First-principles data

Within DFT-r2SCAN, O at the As position (OAs) in zinc-blende AlAs (charge +1, C3v symmetry, local vibrational mode: the 4th highest of 5, in a phonon gap) (remark: the structure may be metastable in r2SCAN) is found to have a mode kinetic energy fraction on Al at 1.94 Å from the defect O atom (3rd highest value among 3 such neighbors) of 0.06 and an angle of the mode eigenvector to a ⟨111⟩ axis at the defect's oxygen atom of 1 deg.
Within harmonic transition-state theory on r2SCAN+rVV10//rev-vdW-DF2, the reaction ZrCp2Cl2* + Al(C2H5)3* → Al(C2H5)3Cl* + ZrCp2Cl* on Al-terminated D023-ZrAl3(110) (remark: the same calculation in rev-vdW-DF2 missed its lab check on barriers) is found to have a log10 of the forward rate constant in site⁻¹ s⁻¹ at 200 °C and unit coverages of 4.8, a log10 of the forward rate constant in site⁻¹ s⁻¹ at 300 °C and unit coverages of 6.3, a log10 of the forward rate constant in site⁻¹ s⁻¹ at 400 °C and unit coverages of 7.4 and a log10(k<sub>rev</sub>/s⁻¹) at 300 °C, per site at unit coverages of 6.4.
the transition state of the gas-phase ligand exchange Ir(hfac)(CO)2 + SiH3N(CH3)2 → Ir(N(CH3)2)(CO)2 + SiH3OC(CF3)(CHC(CF3)(O)) (singlet path; hfac: hexafluoroacetylacetonate) was studied in ωB97X-D3(BJ), where its length of the Ir-O bond being cleaved equals 2.16 Å, its Mayer bond order (MBO) of the Ir–O bond being broken equals 0.15, its length of the Si-N bond being cleaved equals 1.92 Å, its Mayer bond order (MBO) of the Si–N bond being broken equals 0.74, its length of the forming Ir–N bond equals 2.12 Å and its Mayer bond order of the forming Ir-N bond equals 0.47.
Within rev-vdW-DF2, the reaction Ir(MeCp)(cod)* → Ir(MeCp)* + cod* on Ir(211) precovered with 7.7 O per nm² (1.82 nm² cell, cod: 1,5-cyclooctadiene) (remark: this method missed its lab check on clean surfaces' barriers; an adsorbed state may be short-lived; DFT didn't follow the whole path) is found to have an E<sub>a</sub> from the adsorbed reactant of 1.17 eV.
A gain peak (mostly the Ge-H stretch of GeH bonded to Ge and two Si) in the infrared difference spectrum (after less before, reacting groups only, field normal to the surface, 20 cm-1 line width) of the step SiH2* → SiH* + H* (bridging neighbouring atoms of two dimers in one row (Ge and Ge)) on otherwise clean Si(001)-2×1, with its top layer of Ge (2.4 nm² per periodic cell) was studied in r2SCAN+rVV10 (remark: not checked against measurements; the product may have lower forms), where its per-cell gain in infrared absorption intensity, given as that of one equally tall line equals 18 km/mol.
Within detailed balance with unit sticking on r2SCAN+rVV10//rev-vdW-DF2, CH<sub>3</sub>Cl adsorbed on θ-CuAl<sub>2</sub>(101) (Al/Cu-terminated) (remark: the same calculation in rev-vdW-DF2 missed its lab check on binding energies) is found to have a log10 of the rate constant for desorption in s⁻¹ at 200 °C of 11.7, a log10 of the rate constant for desorption in s⁻¹ at 300 °C of 12.1 and a log10 of the rate constant for desorption in s⁻¹ at 400 °C of 12.3.
Within DFT-HSE06, the complex formed by Ge at the Si position and B at the Si position (GeSi–BSi) in α-quartz SiO<sub>2</sub> (P3<sub>2</sub>21) (M<sub>tot</sub> = 1 μ_B at q = -2, M<sub>tot</sub> = 0 μ_B at q = -3, metastable state at q = -3) (remark: one charge is never the lowest (negative U); the pair isn't bound at some charges; an unsure charge correction) is found to have a generalized coordinate change ΔQ, charge states -2/-3 of 4.60 amu^½ Å and a ΔR<sub>max</sub> between charge states -2 and -3 of 0.72 Å.
Within RPBE//rev-vdW-DF2, the decomposition of surface-bound CH<sub>3</sub>C(CH<sub>2</sub>)(CH<sub>3</sub>)NH<sub>2</sub> to surface-bound CH<sub>3</sub>C(CH)(CH<sub>3</sub>)NH<sub>2</sub> and hydrogen adatom on Co(0001) is found to have an E<sub>a</sub> from the adsorbed reactant of 0.52 eV.
An O atom (neighbours Ga at 1.86 Å (which has 4 O), Ga at 1.95 Å (6 O), In at 2.09 Å (6 O); 2.39 Å from the defect) at interstitial H (charge -1; as H on metal; nearest metals Ga at 1.5 Å, In at 2.0 Å, In at 2.8 Å, Ga at 3.1 Å and In at 3.5 Å) in a-In-Ga-O (cation ratio In:Ga = 1:1) was studied in DFT-r2SCAN (remark: such values missed their lab check; a learned potential made the glass; usually not the lowest form at this charge), where its NQCC C_Q for ¹⁷O equals 5.51 MHz and its asymmetry parameter η of the electric field gradient tensor equals 0.22.
Within RPBE on rescaled r2SCAN geometries, a free-standing 0.42 nm diameter [111] nanowire of TaN (Fm-3m) (10 atoms per repeat, as Ta5N5) (remark: this method missed its lab check on elements' work functions; counted from a Fermi level inside its gap) is found to have a workfunction ϕ of 3.63 eV.
Within DFT-r2SCAN, an H atom (neighbours Ga at 1.51 Å (which has 3 O); nearest O at 2.10 and 2.59 Å) at an O vacancy with one H 3.4 Å away (charge +1; as H on metal; the missing O was bonded to 1 In and 3 Ga; the metals nearest to the vacant site are Ga at 1.8 Å, Ga at 2.0 Å, Ga at 2.2 Å, In at 2.7 Å and Ga at 3.3 Å) in amorphous In-Ga oxide (In:Ga = 1:2) (remark: such values missed their lab check, which had only other elements; a learned potential made the glass) is found to have a ²H quadrupolar coupling constant (C_Q) of 0.090 MHz and an asymmetry parameter η of the electric field gradient tensor of 0.04.
Within r2SCAN+rVV10, the band of the Al-O stretch of OH bonded to two Al and Mo (mixed with the bend of OH bonded to two Al and Mo; antisymmetric Mo-O stretch of O bonded to two Al and Mo; one mode per cell) at the reacting site before the step O-H* + (O)2MoF4* → (O)3MoF3* + HF (earlier: MoF6 binds at O-H and loses F as HF, then the grafted group loses F as HF to another O-H) on surface-hydroxylated α-Al<sub>2</sub>O<sub>3</sub>(0001) with bridge-bonded OH at an areal density of 15.3 nm⁻² (1.4 nm² per periodic cell) (remark: such values missed their lab check in r2SCAN+rVV10; less sure, as it couples to atoms that were held) is found to have a wave number (harmonic) of 697 1/cm.